Computed values

Crystal, Symmetry, Case, Theory, Remark, Result
Si, Fd-3m, "molybdenum interstitial at the 90° Shockley partial, Burgers vector 1/6⟨112⟩, line along ⟨110⟩, glide plane (111), core structure: glide set, with the double-period reconstruction, one defect per 15.4 Å of line", r2SCAN, this method missed its lab check, "segregation energy to the dislocation for charge state 0, sign chosen so that positive means attraction 0.39 eV; segregation energy to the dislocation for charge state +1, sign chosen so that positive means attraction 0.40 eV"
GaAs, F-43m, "manganese on the gallium sublattice at the Ga-core 90° Shockley partial dislocation, Burgers vector 1/6⟨112⟩, line along ⟨110⟩, glide plane (111), core structure: glide set, with the double-period reconstruction, one defect per 16.0 Å of line", r2SCAN, this method missed its lab check in Si, "segregation energy to the dislocation for charge state 0, sign chosen so that positive means attraction 0.52 eV"